Computed values

Q: What does DFT-PBEsol give for a neutral silicon-on-tin antisite (next to 1 Si and 3 Sn) in triclinic ordered Sn0.375Si0.625 (space group P1) (Si-rich case, periodic cell with 32 atoms)?
A: The formation energy E_f is 0.15 eV.

Q: What does DFT-r2SCAN give for rhombohedral ordered MnS0.5Se0.5 (space group R-3m)?
A: The largest on-site spin moment is 4.259 Bohr magnetons.

Task: estimate the DFT-PBEsol result for a slab model of the (110) surface of disilicon dinitride oxide (about 9 Å thick, with arsenic in place of the outermost nitrogen).
Answer: E_vac − E_CBM 4.64 eV

Task: estimate the DFT-PBEsol result for Co3PdAg5Sn3 (space group P3m1).
Answer: calculated density 10.16 g cm⁻³, average nearest-neighbour interatomic distance 2.651 Å, a-axis length 4.452 Å, c lattice constant 11.22 Å, mean bond length at the Co site for 8-fold coordination 2.715 Å and mean bond length at the Pd site for 8-fold coordination 2.742 Å

Q: What does GLLB-SC give for orthorhombic Si3Ge2C3 (space group Fmm2)?
A: The computed E_gap is 0.97 eV.

Q: What does DFT-PBE give for the (110) surface plane of rock-salt barium telluride (film thickness 22.6 Å)?
A: The average nearest-neighbour interatomic distance is 3.482 Å, the height difference between the highest and lowest nuclei in the film is 20.03 Å and the shortest interatomic contact is 3.395 Å.

Task: estimate the PET-MAD-S 1.6 (machine-learned potential) result for orthorhombic TiPdAlAs (space group Pmn21).
Answer: atomic volume 17.0 Å3/atom

Task: estimate the MACE-MPA-0+D3(BJ) (machine-learned potential) result for a neutral Mg interstitial in SrMg2Bi2 (space group P-3m1) (30-atom cell, from the pure elements).
Answer: formation energy E_f 0.56 eV

Q: What does DFT (LDA) give for the (110) surface plane of tetragonal Co2PdNi2 (space group I4mm) (film thickness 3.5 Å)?
A: The vacuum work function is 5.26 eV.

Q: What does Stillinger-Weber (force field) give for orthorhombic Cd2Zn2TeSe3 (space group Fmm2)?
A: The bulk modulus B0 is 60 GPa.

Q: What does DFT (LDA) give for the (001) surface plane of monoclinic hafnium oxide (space group P21/c) (film thickness 7.9 Å) (remark: doubtful: it includes the strain energy of another functional's geometry)?
A: The surface energy is 1.87 J m-2.

Task: estimate the PBEsol+D3(BJ) result for a substitutional calcium impurity at the sodium site in elpasolite cesium sodium lanthanum chloride (space group Fm-3m) (1 in every 4 substituted) (remark: doubtful: the moment doesn't fit the electron count, so bands are partly filled on this k-mesh).
Answer: computed width of the largest electronic gap close to EF 4.903 eV and computed energy of the lowest unoccupied state relative to the highest occupied state 0.000 eV

Q: What does rev-vdW-DF2 give for a sheet of SnO (space group Pmn21) (2 layers) (remark: doubtful)?
A: The hole conductivity effective mass (directional harmonic mean) is 3.304 m_0.

Task: estimate the DFT (LDA) result for the (110) surface plane of zinc-blende indium antimonide (space group F-43m) (film thickness 11.5 Å) (remark: doubtful: it includes the strain energy of another functional's geometry).
Answer: surface energy 0.55 J m-2

Task: estimate the DFT-PBEsol result for HfZrO4 (space group I41/a).
Answer: εs 55.3
In the lab, Hf0.5Zr0.5O2 (alloy) shows a static permittivity of 61 (10 nm film, 1 kHz, zero bias, oxygen-deficient (0.1 s ozone dose), mixed orthorhombic/tetragonal, small-signal capacitance).

Task: estimate the PBE0@PBE result for the (110) surface plane of orthorhombic ordered In0.5Ga0.5P (space group Pmn21) (film thickness 7.1 Å).
Answer: computed E_gap 2.16 eV
In the lab, bulk In0.5Ga0.5P (phase not stated) shows a band gap of 1.86 eV (lattice-matched to GaAs; varies with ordering).

Task: estimate the DFT-PBE result for the (110) surface plane of tetragonal CrAu4 (space group I4/m) (film thickness 4.6 Å).
Answer: vacuum work function 5.10 eV

Task: estimate the LAK result for the (100) surface plane of orthorhombic Cd2Zn3Se4Te (space group Imm2) (film thickness 6.3 Å) (remark: doubtful: it includes the strain energy of another functional's geometry).
Answer: surface energy 0.40 J m-2

Task: estimate the EAM (force field) result for the (001) surface of Pd (space group Fm-3m) (17.7 Å film).
Answer: surface energy 1.36 J m-2
Experiment gives Pd (fcc, Fm-3m) a mean surface energy of 2.1 J/m².

Task: estimate the HSE06@PBE result for the (11-20) surface of α-LiAlO2 (space group R-3m) (7.0 Å film).
Answer: computed E_gap 4.91 eV

Task: estimate the DFT-r2SCAN result for the neutral niobium vacancy in orthorhombic Zr2NbMoN4 (space group Pmm2) (32-site supercell, all Δμ = 0 relative to the elemental phases).
Answer: formation energy E_f 0.92 eV

Task: estimate the RPBE result for the (010) surface plane of orthorhombic LiB2C4 (space group Amm2) (film thickness 11.8 Å).
Answer: D(E) averaged from about 0.2 eV below to about 0.2 eV above EF 0.431 states/eV per atom

Task: estimate the DFT-PBEsol result for the (010) surface plane of orthorhombic SnSi5 (space group Imm2) (11.9-Å-thick slab passivated with hydrogen).
Answer: E_vac − E_VBM 4.28 eV

Q: What does DFT-PBE give for Ga substituting for Si (site 7 of 13) in Ge3Si13 (space group Pm) (3.85% Ga)?
A: The a-axis length is 6.761 Å, the unit-cell parameter b is 3.921 Å, the c lattice constant is 13.01 Å and the volume change per atom is 0.690 %.

Task: estimate the PET-MAD-S 1.6 (machine-learned potential) result for Cs2NaAgF6 (space group I4/mmm).
Answer: θD from the mean sound velocity 260.7 K

Task: estimate the DFT-PBEsol result for tetragonal potassium tetrachloropalladate(II) (space group P4/mmm).
Answer: direction-averaged optical dielectric constant 2.822 and zero-frequency electronic refractive index (directional average) 1.680
When it is measured, the refractive index is 1.71 (at 589 nm, in the basal plane).

Q: What does DFT-PBE give for Y substituting for Ba in ThCr2Si2-type BaPd2As2 (space group I4/mmm) (1 in 5)?
A: The D(E) averaged from about 0.4 eV below to about 0.4 eV above EF is 0.448 states/eV per atom.

Task: estimate the DFT-PBE result for cubic K2BiNbO6 (space group Fm-3m).
Answer: a-axis length 8.248 Å

Q: What does PBE+U give for the (001) surface plane of tetragonal scheelite bismuth vanadate (film thickness 8.7 Å)?
A: The E_vac − E_VBM is 7.03 eV.

Task: estimate the DFT-r2SCAN result for a substitutional chlorine impurity at the oxygen site (site 1 of 3) in orthorhombic TiV3O8 (space group Cmmm) (1 in every 16 substituted).
Answer: D(E) averaged from about 0.4 eV below to about 0.4 eV above EF 0.210 states/eV per atom, spin polarisation of the electronic states near the Fermi level 98.93 %, net spin magnetisation per cell 7 Bohr magnetons and largest on-site spin moment 1.021 Bohr magnetons

Q: What does DFT-PBE give for a substitutional aluminum impurity at the silicon site (next to 3 Ge and 1 Si) in trigonal ordered Sn0.125Si0.375Ge0.5 (space group P3m1) (1 in every 12 substituted)?
A: The a-axis length is 4.056 Å, the c lattice constant is 13.46 Å, the mean dopant-site bond length (CN = 4) is 2.463 Å and the volume change per atom is 0.437 %.

Q: What does PBE+D4 give for a 2D form of monoclinic ordered Mg0.5Zn0.5Br2 (space group P2/m) (1L) (remark: doubtful)?
A: The CBM effective mass is 0.51 m_0.